DFT results

| Crystal | Case | Functional | Remark | ⁷¹Ga C_Q [MHz] |
|---|---|---|---|---|
| InGaZnO₄ quenched into the amorphous state at 3 K ps⁻¹ | Ga atom (bonded to 5 O; 3.54 Å from the defect) at an O vacancy holding one H (charge -1; as H on metal; the missing O was bonded to 1 Ga and 3 Zn; nearest metals Zn at 2.0 Å, Ga at 2.0 Å, In at 2.1 Å, Zn at 2.8 Å and Ga at 2.9 Å) | HSE06 on r²SCAN geometries | such values missed their lab check; a learned potential made the glass; metals trap two of the electrons, and in HSE06 such forms are almost never as stable as charge +1 | -11.4 |